DFT results

Calculations on the point defect Oᵢ in monoclinic Mg₂CdSe₃ [#9] with the study of a defect (r2SCAN+rVV10, against HSE06's band edges) yield a formation energy of the defect with the Fermi level at mid-gap, under growth conditions that favour it of 2.33 eV and a midgap interstitial formation energy E_form relative to the elemental phase of -0.85 eV.
Calculations on the point defect Cr_Mg in monoclinic Mg₃Se₂S [#9] with the study of a defect (r2SCAN+rVV10, against HSE06's band edges) yield a formation energy of the defect with the Fermi level at mid-gap, under growth conditions that favour it of 0.91 eV.
Calculations on the point defect In_P in monoclinic LaP₇ [#14] with the study of a defect (r2SCAN, against HSE06's band edges) yield a formation energy of the defect with the Fermi level at mid-gap, under growth conditions that favour it of 1.65 eV.
Calculations on the point defect Liᵢ in tetragonal CuHg₂BSe₄ [#82] with the study of a defect (r2SCAN, against HSE06's band edges) yield a formation energy of the defect with the Fermi level at mid-gap, under growth conditions that favour it of 0.68 eV and a midgap interstitial formation energy E_form relative to the elemental phase of -1.45 eV.
With the study of a defect (r2SCAN, against HSE06's band edges), we obtain for the point defect Ptᵢ in antifluorite magnesium methanide a formation energy of the defect with the Fermi level at mid-gap, under growth conditions that favour it of 5.75 eV and a midgap interstitial formation energy E_form relative to the elemental phase of 3.27 eV.
Calculations on the point defect Mgᵢ in wurtzite indium monoarsenide with the study of a defect (r2SCAN+rVV10, against HSE06's band edges) yield a formation energy of the defect with the Fermi level at mid-gap, under growth conditions that favour it of 0.84 eV and a midgap interstitial formation energy E_form relative to the elemental phase of 0.01 eV.
Calculations on the point defect Cd_Si in 4H-carborundum with the study of a defect (r2SCAN, against HSE06's band edges) yield a formation energy of the defect with the Fermi level at mid-gap, under growth conditions that favour it of 5.30 eV and a defect formation energy at mid-gap on the lowest-energy site under the most favorable growth conditions of 5.30 eV.
With the study of a defect (r2SCAN+rVV10, against HSE06's band edges), we obtain for the point defect Cuᵢ in monoclinic Cd₂Sn₂SbAs₃ [#5] a formation energy of the defect with the Fermi level at mid-gap, under growth conditions that favour it of 0.82 eV and a midgap interstitial formation energy E_form relative to the elemental phase of 0.82 eV.